Calculated properties

r2SCAN+rVV10 run on LaYSe3(130) surface [Cmcm, no. 63] finished: surface energy = 0.71 J/m2
r²SCAN run on Na2Pt3P [P4332, no. 212] finished: magnetic moment = 0.00 μB/atom
r2SCAN+rVV10 run on ordered Mg0.5Zn0.5BeTe2 [I-4, no. 82] finished: magnetic moment = 0.00 μB/atom
GGA-PBEsol run on TaBe2C2 [P-3m1, no. 164], compare: mixture finished: band gap in PBEsol = 0.00 eV
r²SCAN run on Mn4ScN5 [C2/m, no. 12] finished: magnetic moment = 0.00 μB/atom
DFT-LDA run on LaPd6Sn [Fm-3m] finished: density = 11.46 g/cm³, states at Fermi level = 0.22 per eV per atom
r²SCAN run on Cr2(TeO3)3 [P-3c1], neutral Te vacancy, Te-rich finished: formation energy = 3.16 eV
HSE run on SrReO4 [Cmcm] finished: formation energy = -2.10 eV/atom
r²SCAN run on Sc2ZrN3 [Immm] finished: volume = 11.6 Å³/atom
r2SCAN+rVV10 run on NaHg2InS4 [I-42m, no. 121] finished: formation energy = -0.61 eV/atom
r²SCAN run on Cs2BeTi3O8 [P21], (100) surface (remark: perhaps lowered by a distortion) finished: surface energy = 0.48 J/m2
r²SCAN run on MgAu2InSn2 [P-4m2, no. 115] finished: magnetic moment = 0.00 μB/atom
r²SCAN run on V3GaC(001) surface [Cmcm, no. 63] finished: surface energy = 2.54 J/m2
r²SCAN run on LaCuZn4(10-10) surface [P-6m2, no. 187] finished: adsorption energy of whole N2 in r2SCAN = -0.73 eV
r²SCAN run on YSc2O4 [Pnma, no. 62] finished: magnetic moment = 0.00 μB/atom
r²SCAN run on Nd2Ni2In(201) surface [P4/mbm, no. 127], nonmagnetic calculation finished: work function = 3.24 eV
r²SCAN run on NaSi5As2 [C2/m, no. 12] finished: computed least direct gap = 1.31 eV
r2SCAN+U run on CuBe4AlO6 [P63/mmc, no. 194] finished: computed band gap = 3.29 eV
r2SCANh run on CuZn10GaS12 [Cm, no. 8] finished: formation energy = -0.96 eV/atom
r²SCAN run on LiLa3Mg2Ag3As6 [P31m, no. 157] finished: volume = 23.6 Å³/atom
HSE run on BaLaTiN3 [C2/c, no. 15] finished: computed least direct gap = 2.68 eV, computed band gap with spin-orbit coupling = 2.66 eV
r²SCAN run on Mn4NiBi4 [P-1] finished: shear modulus = 12 GPa, Young's modulus = 33 GPa
r²SCAN run on Ti7Nb3MoB12C5 [R3m, no. 160], H interstitial (H_i) finished: change of the cell's net moment with one H atom added = 0.00 μB
DD-RSH-CAM with spin-orbit coupling run on Mg3Be4Te7 [P21, no. 4] finished: computed band gap = 3.27 eV